Relaxed structures from a DFT study of a C vacancy near the interface of SiO2 on 4H-SiC(1-100)

They can include metastable forms and reference structures, such as a clean host or a free molecule. Learned potentials proposed many of the starting structures, and made any amorphous part.

A periodic cell (C159H8O138Si224, charge -1, net moment 1 μB), relaxed in HSE06:
529
Lattice="12.3112 10.0772 0 -12.3112 10.0772 0 -0.1149 0.7693 25.09" pbc="T T T"
C -1.641 17.095 0.104
Si -4.686 5.15 0.198
Si 4.5 5.271 0.219
C -4.544 7.064 0.21
C -7.699 7.19 0.159
C 4.591 7.176 0.22
H -9.275 10.019 0.177
H 3.024 10.012 0.209
Si -1.596 15.226 0.244
Si 4.526 15.354 0.192
C 1.485 17.256 0.233
Si 1.462 5.281 0.34
C 1.478 7.171 0.271
Si -4.771 15.306 0.268
Si 1.47 15.372 0.305
Si -1.571 5.124 0.365
C -1.573 7.025 0.398
O 7.452 6.9 0.519
Si 3.011 2.774 1.136
C -3.167 4.481 1.104
Si -9.267 7.756 1.129
Si -6.146 7.765 1.063
Si 9.174 12.662 1.13
Si 3.016 12.855 1.139
C -6.279 14.643 1.103
C -0.049 14.634 1.143
C -3.193 14.673 1.106
C 6.067 14.655 1.071
Si -0.13 17.839 1.087
Si -0.028 2.633 1.164
C -0.02 4.525 1.194
C 3.012 4.667 1.213
Si -3.102 7.749 1.215
Si 6.107 7.724 1.172
Si -0.041 7.751 1.215
Si 3.034 7.753 1.175
C -9.271 9.623 1.202
C -0.088 9.633 1.219
C 3.022 9.62 1.234
C 6.15 9.61 1.164
C 9.147 9.639 1.166
C -6.143 9.653 1.176
C -3.123 9.651 1.198
Si -0.035 12.743 1.155
Si -6.232 12.763 1.163
Si -3.149 12.806 1.223
Si 6.063 12.769 1.176
C 3.023 14.75 1.19
C -0.078 19.718 1.161
Si 9.488 7.843 1.302
C 1.52 2.076 2.04
Si -10.831 10.256 2.029
Si -7.728 10.271 2.029
C -7.774 12.168 2.018
C 1.505 12.169 2.039
C 4.524 12.166 2.046
C -1.577 2.058 2.056
Si 7.65 10.246 2.07
Si 10.701 10.225 2.056
Si -4.649 10.268 2.102
Si -1.6 10.271 2.108
Si 1.482 10.273 2.064
Si 4.58 10.26 2.05
C 7.612 12.14 2.055
C -4.685 12.168 2.077
C -1.59 12.174 2.07
Si -6.211 5.213 2.881
Si -3.142 5.174 2.896
Si 6.079 5.21 2.92
C -6.17 7.113 2.862
C 6.091 7.109 2.939
Si -3.148 15.291 2.913
Si -0.051 15.284 2.921
Si 3.03 15.324 2.949
C -0.047 17.17 2.883
C 3.047 17.21 2.916
Si -0.042 5.188 2.96
Si 3.024 5.241 2.974
C -3.114 7.086 2.954
C -0.037 7.092 2.968
C 3.03 7.129 2.957
C -3.138 17.159 2.96
Si -1.586 2.683 3.808
Si 1.498 2.694 3.818
C -4.678 4.581 3.797
C -1.598 4.576 3.815
C 4.56 4.587 3.835
Si -7.72 7.747 3.781
Si -4.655 7.725 3.813
Si -1.579 7.722 3.844
Si 1.494 7.743 3.849
Si 4.568 7.749 3.836
Si 7.645 7.73 3.82
C -10.827 9.625 3.812
C -7.726 9.634 3.809
C 1.483 9.632 3.842
C 4.574 9.634 3.833
C 7.652 9.616 3.844
C 10.722 9.623 3.841
Si -7.758 12.775 3.809
Si -4.671 12.779 3.837
Si -1.584 12.784 3.834
Si 1.495 12.785 3.819
Si 4.552 12.78 3.817
Si 7.641 12.766 3.809
C -4.681 14.662 3.811
C -1.599 14.665 3.808
C 1.489 14.671 3.832
C 4.571 14.673 3.81
Si -1.576 17.818 3.78
Si 1.485 17.814 3.787
C 1.494 4.586 3.859
C -4.65 9.617 3.855
C -1.588 9.617 3.862
Si -0.052 0.177 4.706
C -0.045 2.074 4.705
Si -9.282 10.25 4.691
Si -6.198 10.256 4.709
Si -3.118 10.256 4.739
Si -0.047 10.259 4.731
Si 3.03 10.262 4.714
Si 6.115 10.258 4.711
Si 9.195 10.251 4.718
C -9.283 12.146 4.706
C -6.211 12.149 4.695
C 9.186 12.149 4.707
C -3.122 12.153 4.721
C -0.047 12.156 4.712
C 3.021 12.156 4.713
C 6.101 12.151 4.692
Si -4.662 5.216 5.577
Si -1.589 5.215 5.59
Si 1.49 5.219 5.626
Si 4.57 5.221 5.604
C -7.724 7.119 5.571
C -4.654 7.111 5.591
C -1.578 7.109 5.617
C 1.497 7.115 5.63
C 4.575 7.116 5.612
C 7.658 7.114 5.599
Si -4.661 15.301 5.589
Si -1.585 15.309 5.583
Si 1.488 15.302 5.603
Si 4.575 15.301 5.58
C -1.572 17.195 5.59
C 1.494 17.195 5.587
Si -0.051 2.699 6.473
C -3.119 4.588 6.478
C -0.059 4.59 6.499
C 3.036 4.589 6.508
Si -6.189 7.739 6.469
Si -3.116 7.737 6.491
Si -0.047 7.737 6.511
Si 3.041 7.738 6.506
Si 6.125 7.741 6.483
C -9.277 9.625 6.473
C -6.19 9.627 6.481
C -3.109 9.627 6.509
C -0.045 9.626 6.506
C 3.031 9.627 6.493
C 6.12 9.628 6.486
C 9.202 9.628 6.497
Si -9.284 12.774 6.472
Si -6.199 12.777 6.459
Si -3.112 12.782 6.49
Si -0.05 12.784 6.481
Si 3.025 12.781 6.474
Si 6.114 12.775 6.453
Si 9.197 12.774 6.476
C -6.201 14.665 6.471
C -3.114 14.67 6.481
C -0.057 14.671 6.491
C 3.036 14.672 6.49
C 6.109 14.665 6.46
Si -3.106 17.818 6.479
Si -0.046 17.816 6.484
Si 3.041 17.814 6.467
C -0.042 19.703 6.488
Si -7.735 10.255 7.346
C -7.735 12.151 7.325
C 4.575 12.152 7.323
C 7.654 12.152 7.347
C -1.574 2.083 7.389
C 1.481 2.074 7.354
Si -10.819 10.256 7.363
Si -4.65 10.26 7.369
Si -1.572 10.264 7.399
Si 1.492 10.26 7.38
Si 4.579 10.257 7.355
Si 7.664 10.257 7.365
Si 10.741 10.261 7.382
C -4.657 12.154 7.352
C -1.573 12.162 7.398
C 1.479 12.154 7.36
C -6.175 7.113 8.241
Si -6.196 15.3 8.235
Si 6.113 15.298 8.224
Si -3.112 5.223 8.254
Si -0.062 5.221 8.278
Si 3.042 5.219 8.289
C -3.11 7.118 8.27
C -0.05 7.115 8.296
C 3.051 7.114 8.29
C 6.138 7.114 8.255
Si -3.108 15.305 8.257
Si -0.06 15.302 8.271
Si 3.042 15.299 8.273
C -3.106 17.197 8.265
C -0.046 17.194 8.279
C 3.051 17.192 8.261
Si 1.475 2.694 9.119
C -4.664 4.592 9.087
Si -7.698 7.73 9.133
Si -4.645 7.746 9.149
C -10.818 9.627 9.146
C -7.723 9.614 9.113
C -4.637 9.632 9.143
C 4.589 9.614 9.124
C 7.676 9.631 9.142
Si -7.727 12.78 9.074
Si -4.655 12.784 9.116
Si 1.475 12.773 9.123
Si 4.584 12.78 9.071
Si 7.657 12.781 9.109
C -4.66 14.672 9.095
C 1.478 14.663 9.143
Si 1.504 17.818 9.14
Si -1.568 2.709 9.174
C -1.594 4.602 9.206
C 1.476 4.585 9.151
C 4.601 4.593 9.169
Si -1.592 7.746 9.187
Si 1.501 7.74 9.16
Si 4.617 7.73 9.152
Si 7.672 7.746 9.153
C -1.562 9.636 9.181
C 1.49 9.627 9.161
C 10.752 9.635 9.168
Si -1.567 12.79 9.183
C -1.59 14.681 9.208
C 4.599 14.67 9.158
Si -1.586 17.823 9.177
C -9.269 12.123 9.903
C 3.042 12.121 9.904
C 6.103 12.145 9.946
Si -9.259 10.226 9.994
Si 3.052 10.225 10.006
Si -6.19 10.263 9.983
Si -3.101 10.273 10.045
Si 6.125 10.262 9.987
Si 9.213 10.271 10.037
C -6.209 12.147 9.95
C -3.123 12.156 10.017
C 9.189 12.154 10.009
C -0.023 2.095 10.103
Si -0.03 10.269 10.09
C -0.022 12.173 10.11
Si -0.029 20.345 10.075
Si -4.667 5.234 10.83
Si -4.665 15.313 10.839
Si 1.473 5.234 10.915
C -7.648 7.114 10.922
C -4.636 7.133 10.937
C 1.511 7.125 10.937
C 4.668 7.115 10.943
C 7.68 7.134 10.944
Si 1.475 15.311 10.906
C 1.513 17.202 10.921
Si 4.645 5.222 10.977
Si -1.6 5.255 11.009
C -1.609 7.15 10.996
Si -1.597 15.334 11.012
Si 4.644 15.297 10.966
C -1.604 17.228 10.991
Si -9.281 12.778 11.597
Si 3.03 12.774 11.598
C 3.028 4.589 11.734
Si -6.246 12.757 11.699
Si 6.066 12.756 11.693
C 3.028 14.663 11.727
C -3.193 4.563 11.765
Si 3.106 7.696 11.775
Si -6.139 7.808 11.832
Si -0.037 7.761 11.81
Si 6.182 7.809 11.849
C -9.239 9.569 11.776
C 3.072 9.568 11.791
C -6.176 9.681 11.75
C -3.093 9.698 11.838
C 6.139 9.681 11.757
C 9.222 9.697 11.831
Si -3.105 12.764 11.784
Si 9.208 12.762 11.775
C -3.193 14.642 11.776
C 6.205 14.628 11.841
Si -0.032 17.837 11.8
Si 3.105 17.774 11.757
Si -0.017 2.751 11.917
C -0.054 4.647 11.925
Si -3.146 7.82 11.878
C -0.021 9.626 11.892
Si -0.016 12.827 11.924
C -6.106 14.629 11.85
C -0.049 14.724 11.924
Si -3.138 17.899 11.878
C -0.017 19.702 11.877
C 1.614 2.054 12.646
Si -7.724 10.283 12.632
Si 4.592 10.284 12.639
C -7.8 12.172 12.571
C -4.712 12.205 12.623
C 4.515 12.172 12.568
C 7.602 12.205 12.615
C -1.58 2.086 12.705
Si -10.737 10.226 12.675
Si 1.573 10.219 12.696
Si -4.668 10.34 12.658
Si 7.65 10.341 12.656
C 1.616 12.126 12.655
C -1.581 12.165 12.712
Si -1.552 10.293 12.796
Si 10.765 10.291 12.782
O -3.611 4.947 13.116
O -3.614 15.027 13.128
O 3.271 6.926 13.231
O 3.275 17.003 13.21
O -0.082 7.101 13.31
O -0.074 17.177 13.302
Si 2.981 5.334 13.437
Si 2.988 15.413 13.427
O -5.928 7.526 13.467
O 6.407 7.536 13.487
O -3.35 7.581 13.513
Si -5.153 14.529 13.508
Si 7.163 14.526 13.496
O -3.331 17.664 13.517
Si 0.074 5.507 13.611
Si 0.084 15.584 13.609
H -1.652 2.478 13.728
H -1.652 12.559 13.734
O 2.128 2.525 13.927
O 2.135 12.605 13.932
O -4.995 12.917 13.863
O 7.319 12.916 13.855
H -7.686 9.835 14.038
H 4.631 9.84 14.046
Si -8.543 12.859 14.105
Si 3.776 12.864 14.101
O 1.557 5.244 14.18
O -10.549 9.736 14.209
O 1.753 9.705 14.227
O -4.708 9.751 14.178
O 7.623 9.762 14.181
O 1.568 15.325 14.177
O 4.001 4.407 14.305
Si -4.657 8.128 14.344
O 4.011 14.489 14.294
Si 7.683 8.141 14.359
O -1.48 9.837 14.374
O 10.841 9.821 14.355
O -5.638 5.128 14.839
O -0.919 5.106 14.818
O -0.902 15.171 14.818
O -5.656 15.204 14.852
O -8.078 12.174 15.466
O 4.244 12.179 15.46
Si -10.493 9.021 15.652
Si 1.79 9.006 15.682
O 2.853 17.844 15.725
O 2.817 7.743 15.798
O -4.644 7.893 15.947
Si -1.103 9.431 15.902
O 0.297 18.617 15.945
Si -1.058 19.508 15.877
O 7.722 7.923 15.97
O 0.259 8.542 15.972
Si -0.941 4.719 16.387
O -7.167 6.438 16.427
Si -0.933 14.766 16.383
Si -6.165 15.255 16.38
Si 6.163 15.257 16.365
O -1.262 3.137 16.481
O 5.125 6.436 16.465
O -1.251 13.183 16.473
O -2.336 8.719 16.634
O -2.25 18.762 16.64
O -9.975 10.114 16.742
O 11.596 10.743 16.733
Si -8.255 7.552 16.802
O 2.326 10.108 16.756
O -0.755 10.715 16.797
Si 4.043 7.553 16.859
Si -8.076 12.928 16.897
Si 4.245 12.939 16.888
O 5.529 13.89 16.945
O -6.795 13.884 16.957
O 2.993 13.945 17.048
O 2.98 3.853 17.055
O 0.497 4.963 17.13
O -2.129 5.5 17.132
O -7.627 9.053 17.058
O 4.678 9.058 17.075
O 0.494 15.01 17.147
O -2.14 15.526 17.116
O -4.823 5.279 17.233
O -4.838 15.365 17.246
Si -3.791 8.41 17.271
Si 8.615 8.386 17.29
Si -0.581 2.056 17.469
Si -0.566 12.123 17.482
Si -8.664 10.16 17.706
Si 3.645 10.177 17.709
O 0.986 12.508 17.704
O 0.95 2.475 17.769
Si 1.581 3.966 17.834
Si 1.59 14.006 17.824
O -8.087 11.663 17.913
O 4.228 11.677 17.903
Si -3.476 5.564 18.028
O -4.487 9.703 18.027
Si -3.474 15.622 18.023
O 8.043 9.673 18.13
O 3.348 17.195 18.193
O 3.379 7.146 18.282
O -3.632 7.174 18.347
O -3.574 17.224 18.353
O -1.286 2.081 18.913
O -1.212 12.225 18.95
O -3.39 4.393 19.164
O -9.042 9.59 19.175
O 3.276 9.645 19.192
O -3.41 14.485 19.186
O 1.925 4.422 19.343
O 1.917 14.386 19.355
Si -8.826 8.016 19.536
Si 3.406 8.08 19.61
Si -4.242 10.294 19.567
O -2.675 9.871 19.674
Si 8.157 10.198 19.698
O 8.038 11.865 19.874
O -4.362 11.959 19.901
O -7.315 7.814 20.048
O 9.618 9.642 20.146
O -0.262 18.338 20.215
O 4.841 7.846 20.296
O -0.579 8.218 20.344
Si -3.669 13.442 20.423
Si 8.659 13.358 20.358
Si -0.935 2.199 20.498
O 2.112 7.708 20.472
O -5.223 9.392 20.543
Si -0.959 12.268 20.548
O 2.337 17.617 20.53
O 7.003 9.408 20.558
Si 1.29 4.41 20.831
Si -1.598 9.418 20.783
O 0.291 3.155 20.895
Si 1.306 14.419 20.851
Si -1.29 19.428 20.902
O 0.458 5.795 21.01
O 11.747 10.796 21.01
O 0.291 13.173 20.995
O 0.508 15.829 20.987
Si 0.82 17.422 21.041
O -2.274 2.866 21.101
Si 0.647 7.402 21.064
Si -6.113 8.107 21.078
O -0.733 10.759 21.096
O -2.301 12.949 21.128
Si 6.156 8.154 21.185
O -5.288 6.72 21.261
O 7.041 6.799 21.301
O 7.862 14.283 21.457
O -4.286 14.474 21.572
O 2.474 4.2 21.945
O -2.586 8.973 21.97
O 2.503 14.222 21.95
Si -4.463 5.664 22.191
Si -4.406 15.947 22.319
O -1.538 18.794 22.334
O -3.023 6.43 22.404
O -6.826 8.34 22.502
O 0.614 7.908 22.583
O 0.807 17.889 22.574
O 5.58 8.397 22.672
O -3.117 16.858 22.76
Si -2.905 7.901 23.103
O 2.937 8.879 23.145
O -9.335 9.035 23.143
Si 2.743 4.527 23.51
Si 2.757 14.575 23.512
Si -2.514 18.239 23.47
Si -7.806 8.935 23.62
O -5.005 5.481 23.716
Si 1.404 8.771 23.678
Si 4.459 8.931 23.691
O -11.53 10.29 23.685
O 0.78 10.29 23.723
O -7.297 10.491 23.739
Si 1.455 18.876 23.656
O 4.085 5.439 23.789
O 8.738 9.302 23.785
O 4.804 10.522 23.822
O 7.434 11.199 23.781
O 4.096 15.492 23.776
O -5.08 15.697 23.786
O 1.452 5.426 23.925
O -4.29 8.238 23.929
O -1.814 10.947 23.92
O -4.651 10.984 23.882
O 10.55 10.976 23.862
O 1.457 15.467 23.91
H -1.587 5.506 24.04
H -1.627 15.346 24.014
O -1.643 8.132 24.092
Si 8.967 10.952 24.423
Si -0.32 1.064 24.547
O 2.864 3.275 24.574
Si -0.324 11.104 24.592
Si -6.123 11.2 24.579
Si 6.054 11.244 24.568
Si -3.235 11.29 24.629
O 2.848 13.33 24.585
O -0.044 2.677 24.765
O -0.095 12.72 24.781
O 9.061 12.698 24.795
O -6.349 12.806 24.77
O 5.77 12.833 24.804
O -3.238 12.911 24.825
